compound	space group	system	method	remark	energy of formation [eV]
Pt<sub>6</sub>RhRu	P4/mmm, No. 123	neutral interstitial C, 32 atoms per supercell, pure elements as reference	DFT (PBEsol)	doubtful	1.61